DFT results

vdW-DF3-opt2 gives beta-Y2Si2O7 (C2/m) (+1.5% biaxial strain in the (100) plane) an E_strain of 3.282 meV atom⁻¹ and an average of the two in-plane principal stresses (tension taken as positive) of 2.772 GPa.

MS-PBEl gives Al5PSb4 (#44) (remark: doubtful: it includes the strain energy of another functional's geometry) an E_f of -0.3 eV atom⁻¹.